Crystal	Space group	Case	Functional	Remark	Result
ZrIr3Ge4	Pm	-	PBEsol	-	density of states within about 0.4 eV of the Fermi energy 0.480 states/eV per atom
TiAuCu2	No. 225	-	PBEsol	-	density of states within about 0.4 eV of the Fermi energy 0.612 states/eV per atom; G_VRH 49.87 GPa; E_Hill 136.4 GPa; max. Γ phonon freq. (computed cell) 247.6 cm^-1; Poisson's ratio (Voigt–Reuss–Hill average) 0.368
TaMoN	No. 129	In_Mo defect, 1/8 substitution	r2SCAN-L	-	density of states within about 0.4 eV of the Fermi energy 0.337 states/eV per atom
Co3Ni4Al7	No. 6	-	HSE06	-	density of states within about 0.4 eV of the Fermi energy 0.317 states/eV per atom
BaNbP2O8	No. 12	Cl_O defect (site 2 of 3), 1/24 substitution	vdW-DF-cx	doubtful: the average over energy may be far from the value at the Fermi level itself, and can even change the other way	density of states within about 0.4 eV of the Fermi energy 0.549 states/eV per atom
La2Ag2Al3	C2/m	Ga substituting for Al (5-fold site), 1 in 12	r2SCAN	-	density of states within about 0.4 eV of the Fermi energy 0.588 states/eV per atom
SnPt7Al4	No. 8	middle dopant pair	HISS	-	density of states within about 0.4 eV of the Fermi energy 0.234 states/eV per atom
V3Cr5	No. 229	-	HLE17	-	density of states within about 0.4 eV of the Fermi energy 0.848 states/eV per atom
NbPt6In	No. 123	Sc_Nb defect, 1/4 substitution	r2SCAN	-	density of states within about 0.4 eV of the Fermi energy 0.401 states/eV per atom
Lu2Cu2O5	C2/m	-	r2SCAN	-	density of states within about 0.4 eV of the Fermi energy 0.229 states/eV per atom
HfMoPt4Si6	Pm	neutral Si vacancy (next to 2 Hf, 4 Pt and 2 Si), 24-atom cell	HSE06	-	density of states within about 0.4 eV of the Fermi energy 0.216 states/eV per atom
Pt5SnSb	No. 123	Pb_Sb defect, 1/4 substitution	r2SCAN-L	-	density of states within about 0.4 eV of the Fermi energy 0.362 states/eV per atom
HfZrWTiTe8	C2	-	r2SCAN+rVV10	-	density of states within about 0.4 eV of the Fermi energy 0.516 states/eV per atom; formation energy referenced to the C2/m phases of Zr2WTiTe8 and Hf2WTiTe8 -0.196 meV atom⁻¹
Sr2Pd3ZnSi4	No. 115	As_Si defect (site 2 of 3), As doping level: 25%	HISS	-	density of states within about 0.4 eV of the Fermi energy 0.321 states/eV per atom
Au2Ga2Sb	No. 194	V_Sb⁰ defect, calculated in a cell of 30 atoms	HSE06	-	density of states within about 0.4 eV of the Fermi energy 0.309 states/eV per atom
Ti3MoAl2	P-3m1	neutral Mo-on-Al antisite, 54-atom cell	PBEsol	-	density of states within about 0.4 eV of the Fermi energy 0.596 states/eV per atom
Y2CoZn	No. 225	-	r2SCAN+rVV10	-	density of states within about 0.4 eV of the Fermi energy 0.670 states/eV per atom
Ni2ZnAl2	No. 127	Li_Zn defect, Li doping level: 25%	SG4	-	density of states within about 0.4 eV of the Fermi energy 0.314 states/eV per atom
SiSnBi	Cm	-	LDA	doubtful	density of states within about 0.4 eV of the Fermi energy 0.476 states/eV per atom
HfZrTaS6	No. 156	Bi_Ta defect, 1/4 substitution	OFR2	-	density of states within about 0.4 eV of the Fermi energy 0.208 states/eV per atom
Co11Cu3	No. 187	Au_Cu defect (site 1 of 2), Au doping level: 11.1%	r2SCAN+rVV10	-	density of states within about 0.4 eV of the Fermi energy 0.745 states/eV per atom; DOS spin polarization near EF -63.90 %; M_tot per cell 59.01 Bohr magnetons; largest single-site spin moment (m_max) 1.966 Bohr magnetons
B2 PdCu	Pm-3m	Mg substituting for Cu, 1 in 16	PBEsol	doubtful	density of states within about 0.4 eV of the Fermi energy 0.870 states/eV per atom
As3Te4	C2/m	-	rev-vdW-DF2	-	density of states within about 0.4 eV of the Fermi energy 0.308 states/eV per atom
Nb3Au2	No. 139	Ru_Au defect, 1/10 substitution	rev-vdW-DF2	-	density of states within about 0.4 eV of the Fermi energy 0.723 states/eV per atom